DFT results

Mg<sub>2</sub>HgSnS<sub>3</sub>Te in Imm2 by HSE06 (remark: doubtful: it includes the strain energy of another functional's geometry) => formation energy -0.72 eV atom⁻¹
(010) In<sub>2</sub>Rh<sub>3</sub>Mg surface in Cmmm, thickness t = 20.1 Å by PBEsol => vacuum work function 4.48 eV
ZrAg<sub>3</sub>Se<sub>4</sub> in Fmm2 by r2SCAN => a-axis lattice constant 8.525 Å, unit-cell edge length b 8.507 Å, c-axis lattice parameter 12.10 Å, mass per unit volume 5.530 g/cm3, avg. NN distance r<sub>NN</sub> 2.578 Å, mean Zr–neighbor distance (4 nearest neighbors) 2.544 Å
ScTbGe in I4/mmm by PBEsol => average volume per atom 22.5 Å³/atom